- fluorinated monoclinic HfO2(001), with 7.6 bridging F per nm², recoil ejection of HfF from the surface, kick along the outward normal to the group HfF as a whole with ligands that it shared with its neighbours, which has 4 Hf-O, 1 Hf-F and 1 F-Hf bonds to the surface and whose Hf lies 1.13 Å below the highest atom, 1.06 nm² cell at 0 K, one trajectory after a recoil of 14.26 eV: r2SCAN molecular dynamics (remark: may be off, as the trajectory didn't conserve energy well) change in HfF height from 0 to 184.87 fs 3.52 angstrom, change in HfF height from 0 to 247.78 fs 4.01 angstrom